- CrBa₅N₅ (space group C2/m, monoclinic), As(N) defect (site 1 of 3), 1/20 substitution: r2SCAN substitution energy E_sub -0.43 eV
- Cu₂IrMg₃ (space group P3̄m1, trigonal), Fe(Cu) defect (site 3 of 3), 1/12 substitution: r2SCAN a 4.390 Å, cell parameter along the c axis 10.82 Å, average bond length at the dopant site (14 nearest neighbors) 2.903 Å, per-atom volume change ΔV/V0 0.690 %
- PtSnHfS₆ (space group Cm, monoclinic): r2SCAN+D3(BJ) computed electronic band gap 1.45 eV
- PtIrSr₆ (space group P3̄1c, trigonal): r2SCAN density of states within about 0.4 eV of the Fermi energy 0.590 states/eV per atom
- Y₄CSn₂ (100) surface (space group I4/mmm, tetragonal), 11.8 Å thick film: SG4 (remark: doubtful: it includes the strain energy of another functional's geometry) surface energy γ 1.25 J/m2
- SnGa₆ (space group P4/nbm, tetragonal): r2SCAN formation energy from the elements 0.12 eV per atom
- Rb₂PBr₅ (100) surface (space group I4mm, tetragonal), 15.4 Å thick film: WC (remark: doubtful: it includes the strain energy of another functional's geometry) surface energy γ 0.12 J/m2
- Al₃In₅As₄Sb₄ (space group R3m, rhombohedral), Al(In) (q = 0) defect (site 3 of 5), calculated in a cell of 64 atoms: TPSSh computed energy of the lowest unoccupied state relative to the highest occupied state 0.117 eV
- W₄C₃ (space group I4/mmm, tetragonal), N(C) defect (site 2 of 2), 1/15 substitution: r2SCAN density of states within about 0.4 eV of the Fermi energy 0.378 states/eV per atom
- SnGe3 (space group Pmm2), (110) surface, 7.1 Å film, hydrogen-capped: r2SCAN E_vac − E_CBM 3.45 eV
- Ga₃In₃N₄As₂ (space group Cm, monoclinic), V(In) (q = 0) defect (next to 1 N), supercell size: 36 atoms, reference: pure elements: r2SCAN E_f 0.32 eV
- BiSc₁₅Te₄Se₄ (space group P1, triclinic): r2SCAN density of states within about 0.4 eV of the Fermi energy 0.852 states/eV per atom
- CoSeBr (space group C2/m, monoclinic), ultrathin sheet, layer count 3: HISS me* 0.45 mₑ
- Cu₂PS₄ (100) surface (space group I4̄2m, tetragonal), 13.3 Å thick film: r2SCAN density of states within about 0.2 eV of the Fermi energy 0.849 states/eV per atom
- ThBa₂S₆ (100) surface (space group P4₂/nmc, tetragonal), 10.9 Å thick film: r2SCAN+SOC E_vac − E_VBM 4.50 eV
- Pd₂HfSi₂ (100) surface (space group I4/mmm, tetragonal), 7.8 Å thick film: PET-MAD-S 1.6 (machine-learned potential) surface energy γ 1.91 J/m2